HSE06 ΔSCF on r2SCAN+rVV10 geometries gives a surface Hf atom (bonded to 6 O, and to F of the adsorbate; 1.9 Å below the adsorbate-free surface's top heavy atom) beside intact adsorbed CF4 on hydroxylated m-HfO$_{2}$(-111) slab with 2.3 singly coordinated and 2.3 bridge-bonded OH groups per nm² of surface (coverage 0.76 per nm²) (remark: its lab check passed, but had no case like this; less sure for a transition metal in a compound) a core-level Hf 4f7/2 binding-energy shift (relative to the substrate's own line) of 0.24 eV. PBEsol ΔSCF on r2SCAN+rVV10 geometries predicts that a Hf atom (in C10H26HfN3; bonded to 3 N, and to 2 O of the surface) of the adsorbed product of the step O-Hf(NEt2)3* → O-Hf(NHEt)(NEt2)2* + CH2=CH2 (earlier: Hf(NEt2)4 binds at O-H and loses NEt2 as HNEt2) on α-cristobalite SiO$_{2}$(101) surface with 4.9 single silanol groups per nm² (coverage 0.61 per nm²) (remark: not checked against measurements; the product may have lower forms; less sure for a transition metal in a compound) has a core-level Hf 4f7/2 binding-energy shift (relative to Hf bonded to 4 N in gaseous Hf(NEt2)4) of 0.84 eV.